Calculated properties

At the r2SCAN level, orthorhombic Na3PtH4 (space group #63) shows a mean Bader basin volume (Na) of 10.6 Å³, a mean Bader basin volume (Pt) of 34.2 Å³ and a mean Bader basin volume (H) of 11.8 Å³. At the r2SCAN+rVV10 level, monoclinic C6Br2F4 (space group #14) shows a mean Bader basin volume (C) of 8.7 Å³, a mean Bader basin volume (Br) of 34.3 Å³ and a mean Bader basin volume (F) of 15.2 Å³. According to r2SCAN, YAl8 (space group Pnma) has a mean Bader basin volume (Y) of 16.4 Å³ and a mean Bader basin volume (Al) of 18.3 Å³. According to r2SCAN+rVV10, orthorhombic CaYbInSe4 (space group #62) has a mean Bader basin volume (Ca) of 14.1 Å³, a mean Bader basin volume (Yb) of 15.4 Å³, a mean Bader basin volume (In) of 21.1 Å³ and a mean Bader basin volume (Se) of 37.8 Å³. At the r2SCAN level, cubic Cu3Sn (space group #221) shows a mean Bader basin volume (Cu) of 12.8 Å³ and a mean Bader basin volume (Sn) of 17.7 Å³. At the r2SCAN level, rhombohedral Fe4Co8GaGe3 (space group #166) shows a mean Bader basin volume (Fe) of 10.4 Å³, a mean Bader basin volume (Co) of 11.4 Å³, a mean Bader basin volume (Ga) of 11.7 Å³ and a mean Bader basin volume (Ge) of 13.3 Å³. At the r2SCAN+rVV10 level, Li2SrHfCl8 (space group P-1) shows a mean Bader basin volume (Li) of 3.7 Å³, a mean Bader basin volume (Sr) of 19.4 Å³, a mean Bader basin volume (Hf) of 11.4 Å³ and a mean Bader basin volume (Cl) of 33.7 Å³. At the r2SCAN+rVV10 level, InF4 (space group C2/m) shows a mean Bader basin volume (In) of 11.8 Å³ and a mean Bader basin volume (F) of 15.8 Å³. According to r2SCAN, trigonal Pd4Cu7Au (space group #164) has a mean Bader basin volume (Pd) of 15.6 Å³, a mean Bader basin volume (Cu) of 11.2 Å³ and a mean Bader basin volume (Au) of 17.6 Å³. According to r2SCAN+rVV10, HfZr2Se6 (space group P-31m) has a mean Bader basin volume (Hf) of 13.1 Å³, a mean Bader basin volume (Zr) of 13.2 Å³ and a mean Bader basin volume (Se) of 31.6 Å³. At the r2SCAN+rVV10 level, monoclinic C5H4CdN2O5 (space group #14) shows a mean Bader basin volume (Cd) of 15.2 Å³, a mean Bader basin volume (C) of 6.7 Å³, a mean Bader basin volume (O) of 15.1 Å³, a mean Bader basin volume (N) of 12.5 Å³ and a mean Bader basin volume (H) of 2.4 Å³. At the r2SCAN level, monoclinic Na2P2S6 (space group #11) shows a mean Bader basin volume (Na) of 10.2 Å³, a mean Bader basin volume (P) of 10.3 Å³ and a mean Bader basin volume (S) of 33.3 Å³. At the r2SCAN level, orthorhombic Cu2InVS4 (space group #40) shows a mean Bader basin volume (Cu) of 13.2 Å³, a mean Bader basin volume (In) of 31.9 Å³, a mean Bader basin volume (V) of 9.3 Å³ and a mean Bader basin volume (S) of 28.0 Å³. At the r2SCAN level, Ca10AlTi8NbSi10O50 (space group P-1) shows a mean Bader basin volume (Ca) of 11.9 Å³, a mean Bader basin volume (Al) of 3.2 Å³, a mean Bader basin volume (Ti) of 6.7 Å³, a mean Bader basin volume (Nb) of 8.7 Å³, a mean Bader basin volume (Si) of 2.8 Å³ and a mean Bader basin volume (O) of 14.1 Å³. At the r2SCAN+rVV10 level, triclinic C15H16N4O (space group #2) shows a mean Bader basin volume (C) of 9.6 Å³, a mean Bader basin volume (H) of 6.4 Å³, a mean Bader basin volume (O) of 16.8 Å³ and a mean Bader basin volume (N) of 12.9 Å³. At the r2SCAN+rVV10 level, monoclinic Ge2SiSe6 (space group #15) shows a mean Bader basin volume (Ge) of 15.7 Å³, a mean Bader basin volume (Si) of 8.8 Å³ and a mean Bader basin volume (Se) of 33.3 Å³.